{"formula": "La3Fe4Si4", "sg": "I-43m", "xc": "r2SCAN", "plasma frequency ω_p [eV]": 1.29, "√⟨v_F²⟩ [×10⁵ m/s]": 1.07, "ρ_0λ product [×10⁻¹⁶ Ω m²]": 37.5}
{"formula": "CsLaSnBr6", "sg": "P312", "xc": "r2SCAN+rVV10", "conduction-band effective mass parallel to the ab plane [m₀]": 25, "electron m* (∥ c) [m₀]": 44}
{"formula": "Li3Ca2TaSe6", "sg": "C2/m", "xc": "r2SCAN", "average volume per atom [Å³/atom]": 22.4}
{"formula": "C13H18N4O2", "sg": "P-1", "xc": "r2SCAN+rVV10", "number of 2p electrons per carbon atom in filled states": 2.8, "centre of gravity of the occupied C 2p states with respect to the top of the valence band [eV]": -5.28, "number of 1s electrons per hydrogen atom in filled states": 0.7, "centre of gravity of the occupied H 1s states with respect to the top of the valence band [eV]": -5.49, "number of 2p electrons per oxygen atom in filled states": 4.5, "centre of gravity of the occupied O 2p states with respect to the top of the valence band [eV]": -4.58}
{"formula": "ZnMnF6", "sg": "P-31c", "xc": "r2SCAN+U", "elastic stiffness constant C11 [GPa]": 79.0, "elastic stiffness constant C12 [GPa]": 19.8, "elastic stiffness constant C13 [GPa]": 33.4, "elastic stiffness constant C33 [GPa]": 122, "elastic stiffness constant C44 [GPa]": 45.2, "elastic stiffness constant C15 [GPa]": -7.4}
{"formula": "Chevrel phase CdMo6S8", "xc": "r2SCAN", "EFG V_zz (Cd) [×10²¹ V/m²]": -22.5, "EFG asymmetry parameter η at the Cd site": 0.00, "EFG V_zz (Mo) [×10²¹ V/m²]": 2.21, "EFG asymmetry parameter η at the Mo site": 0.33, "Mo quadrupolar coupling magnitude [MHz]": 1.17, "highest zero-field quadrupole resonance frequency of the Mo nuclei [MHz]": 0.345}
{"formula": "V3InC", "sg": "Cmcm", "xc": "r2SCAN", "plasma frequency ω_p [eV]": 1.67, "√⟨v_F²⟩ [×10⁵ m/s]": 2.07, "ρ_0λ product [×10⁻¹⁶ Ω m²]": 39.4, "smallest principal plasma frequency [eV]": 1.42, "largest principal plasma frequency [eV]": 1.83, "ρλ product along the best axis [×10⁻¹⁶ Ω m²]": 35.0}
{"formula": "NiMnFeO4", "sg": "Imma", "xc": "r2SCAN+U", "net magnetic moment μ [μB per atom]": 0.14}
{"formula": "Rb2NaBP2", "sg": "C2/m", "xc": "r2SCAN+rVV10 shifted to the HSE06 gap", "theoretical blueshift of the absorption onset from the bandgap [eV]": 0.27, "direct absorption onset at α = 10 μm⁻¹ [eV]": 2.94, "α at 589 nm (direct transitions only) [per μm]": 0.00, "theoretical maximum power conversion efficiency of a 0.5 μm thick solar cell from direct absorption [%]": 7.5}
{"formula": "filled skutterudite YbFe4P12", "xc": "r2SCAN", "optical dielectric constant (real part, 633 nm)": 21, "optical dielectric constant (imaginary part, 633 nm)": 8.0}
{"formula": "CsGdZnPo3", "sg": "Cmcm", "xc": "r2SCAN+rVV10", "energy above hull (E_hull) [meV atom⁻¹]": 0.0, "atomization energy per atom [eV/atom]": 3.39, "mass density [g/cm^3]": 7.14, "SOC-corrected formation energy [eV/atom]": -0.951}
{"formula": "HgB2C8N8", "sg": "P-3m1", "xc": "r2SCAN+rVV10", "effective hole mass parallel to the ab plane [m₀]": 6.8}
{"formula": "Ir2MnAl", "sg": "P4/mmm", "xc": "r2SCAN", "magnitude of the Mn spin magnetic moment with spin-orbit coupling [Bohr magnetons]": 3.62}
{"formula": "RaBi2F8", "sg": "C2/m", "xc": "r2SCAN shifted to the HSE06 gap+SOC", "refractive index at 589 nm in a direction 39° from the a axis": 1.80, "refractive index for 589 nm light polarised parallel to the b-axis": 1.81, "refractive index n for 589 nm light polarised at 29° to the c axis": 1.82}
{"formula": "Sc3Pd4Si4", "sg": "Immm", "xc": "r2SCAN", "bulk resistivity times mean free path along the axis where the product is largest [×10⁻¹⁶ Ω m²]": 30.1}
{"formula": "Sr4LaCo5O15", "sg": "C2", "xc": "r2SCAN+U", "average volume per atom [Å³/atom]": 11.4}
{"formula": "SrMgF4", "sg": "P2_1", "xc": "r2SCAN+SOC", "spin splitting of the valence band [meV]": 0.00, "energy separation of the spin-split conduction bands [meV]": 0.00}
{"formula": "Ca2Al3Si3O13", "sg": "P2_1/m", "xc": "r2SCAN", "VB1–VB2 splitting in the spin channel of the VBM [eV]": 0.02, "depth of the opposite-spin valence-band top below the VBM [eV]": 0.11}
{"formula": "NaCaBeCl5", "sg": "C2/c", "xc": "HSE06", "theoretical band-gap energy [eV]": 6.81}
{"formula": "NbMnGe", "sg": "Pnma", "xc": "r2SCAN", "shear modulus [GPa]": 94.1, "Young's modulus [GPa]": 231, "negative ratio of transverse to axial strain": 0.23, "mass density [g/cm^3]": 8.10, "incompressibility K [GPa]": 140, "Ranganathan–Ostoja-Starzewski anisotropy index": 0.61}
{"formula": "LiZnFeF6", "sg": "P321", "xc": "r2SCAN+U", "effective hole mass parallel to the ab plane [m₀]": 12, "hole mass parallel to the c-axis [m₀]": 8.7}
{"formula": "Sr3AlSbO7", "sg": "I4mm", "xc": "HSE06", "theoretical band-gap energy [eV]": 2.86}
{"formula": "LaNb7O19", "sg": "P321", "xc": "r2SCAN", "remark": "elastically unstable", "elastic stiffness constant C11 [GPa]": 181, "elastic stiffness constant C12 [GPa]": 255, "elastic stiffness constant C13 [GPa]": 91.0, "elastic stiffness constant C33 [GPa]": 368, "elastic stiffness constant C44 [GPa]": 71.4, "elastic stiffness constant C14 [GPa]": 1.0}
{"formula": "Ti4NbAl3", "sg": "P4/mmm", "xc": "r2SCAN", "K_0 [GPa]": 128}
{"formula": "YMn6Ga2Sn4", "sg": "P6/mmm", "xc": "r2SCAN", "average volume per atom [Å³/atom]": 18.6}
{"formula": "Li4GaRuO6", "sg": "C2", "xc": "r2SCAN shifted to the HSE06 gap", "index of refraction at 589 nm for light polarized perpendicular to the ab-plane": 2.18, "index of refraction at 589 nm along a principal axis tilted 20° from b": 2.33, "refractive index at 589 nm in a direction 20° from the a axis": 2.42}
{"formula": "ordered Pd3Ga0.5Al0.5", "sg": "Cmmm", "xc": "r2SCAN", "elastic stiffness constant C44 [GPa]": 71.6, "elastic stiffness constant C55 [GPa]": 71.2, "elastic stiffness constant C66 [GPa]": 78.2}
{"formula": "CsCl-type RhIn", "xc": "r2SCAN", "abs. cross section per particle volume (small sphere in water, 400–700 nm) [μm²/μm³]": 19, "abs. cross section per particle volume (small sphere in water, 700–1350 nm) [μm²/μm³]": 7.6}
{"formula": "Y2ZnSb", "sg": "Amm2", "xc": "r2SCAN+rVV10", "remark": "metallic, and in good metals electrons carry most of the heat", "κ_e at 300 K (Wiedemann–Franz, r2SCAN) [W/m-K]": 17, "Pugh's ratio B/G": 1.59, "longitudinal sound velocity [km/s]": 4.73, "transverse wave speed c_T [km/s]": 2.76, "v_m [km/s]": 3.06, "θ_Debye [K]": 312, "theoretical minimum κ_L [W/m-K]": 0.67}
{"formula": "FeCoB2", "sg": "Pmn2_1", "xc": "r2SCAN", "average volume of iron atoms by Bader partitioning [Å³]": 8.7, "average volume of cobalt atoms by Bader partitioning [Å³]": 8.8, "average volume of boron atoms by Bader partitioning [Å³]": 6.9}
{"formula": "Zr5Zn2Sb", "sg": "I4/mcm", "xc": "r2SCAN", "average volume per atom [Å³/atom]": 21.0}
{"formula": "ScMgNi2", "sg": "P4/mmm", "xc": "r2SCAN", "optical dielectric constant (real part, 633 nm)": -4.3, "optical dielectric constant (imaginary part, 633 nm)": 9.6}